First-principles data

crystal  symmetry  system  functional  result
ZrNiSi2  Pmn21  -0.8% biaxial strain in the (001) plane  LDA  density of states within about 0.2 eV of the Fermi energy 0.286 states/eV per atom; strain energy 1.777 meV atom⁻¹; half-trace of the in-plane stress tensor (compression negative) -2.546 GPa
GeSe4Te  Cmmm, no. 65  at 1.5 GPa  PBEsol  density of states within about 0.2 eV of the Fermi energy 0.585 states/eV per atom